{"compound": "ordered Fe3Ge0.5Si0.5", "space_group": "P4/mmm, no. 123", "system": "substitutional ruthenium impurity at the iron site (next to 8 Fe and 4 Ge), 1-in-24 replacement", "method": "PBEsol+DMFT", "max. long-lived d moment (PM state) [μ_B]": 1.488, "largest instantaneous d-electron local moment [μ_B]": 2.166}
{"compound": "Mg2NiO3", "space_group": "P-3m1, no. 164", "system": "neutral vacancy on the magnesium sublattice, 54-atom supercell", "method": "PBEsol+DMFT", "max. long-lived d moment (PM state) [μ_B]": 1.881, "largest instantaneous d-electron local moment [μ_B]": 1.913}
{"compound": "CrGaAl2", "space_group": "I4/mmm, no. 139", "system": "neutral gallium on the chromium site, 32-atom supercell", "method": "PBEsol+DMFT", "max. long-lived d moment (PM state) [μ_B]": 1.897, "largest instantaneous d-electron local moment [μ_B]": 2.629}
{"compound": "MnPdNiAu", "space_group": "I-4m2, no. 119", "method": "PBEsol+DMFT", "max. long-lived d moment (PM state) [μ_B]": 3.843, "largest instantaneous d-electron local moment [μ_B]": 3.943}
{"compound": "Fe5Ni7", "space_group": "C2/m, no. 12", "method": "PBEsol+DMFT", "max. long-lived d moment (PM state) [μ_B]": 2.164, "largest instantaneous d-electron local moment [μ_B]": 2.537}
{"compound": "TiV3C2P2", "space_group": "P3m1, no. 156", "method": "PBEsol+DMFT", "max. long-lived d moment (PM state) [μ_B]": 0.097, "largest instantaneous d-electron local moment [μ_B]": 1.770, "quasiparticle mass enhancement": 1.171}
{"compound": "CoAuAgSn2", "space_group": "P3m1, no. 156", "method": "PBEsol+DMFT", "max. long-lived d moment (PM state) [μ_B]": 0.243, "largest instantaneous d-electron local moment [μ_B]": 1.404}
{"compound": "Pd3Te2", "space_group": "Cmcm", "system": "(100) surface, 3.9 Å film", "method": "PBEsol+DMFT", "max. long-lived d moment (PM state) [μ_B]": 0.037, "largest instantaneous d-electron local moment [μ_B]": 0.746, "quasiparticle mass enhancement": 1.040}
{"compound": "Nb4V2C3", "system": "(10-10)-oriented film, approximately 9 Å in thickness, {11-20}-oriented in the parent hexagonal frame, hafnium in place of the outermost niobium", "method": "PBEsol+DMFT", "max. long-lived d moment (PM state) [μ_B]": 0.390, "largest instantaneous d-electron local moment [μ_B]": 1.872, "quasiparticle mass enhancement": 1.165}
{"compound": "TaNb6C2N5", "space_group": "P-6m2, no. 187", "method": "PBEsol+DMFT", "max. long-lived d moment (PM state) [μ_B]": 0.093, "largest instantaneous d-electron local moment [μ_B]": 1.627}
{"compound": "Zr2NbAu", "space_group": "P4/mmm, no. 123", "method": "PBEsol+DMFT", "max. long-lived d moment (PM state) [μ_B]": 0.173, "largest instantaneous d-electron local moment [μ_B]": 1.757, "quasiparticle mass enhancement": 1.054}
{"compound": "Ti4C3O", "space_group": "Cmmm", "method": "PBEsol+DMFT", "max. long-lived d moment (PM state) [μ_B]": 0.032, "largest instantaneous d-electron local moment [μ_B]": 1.500}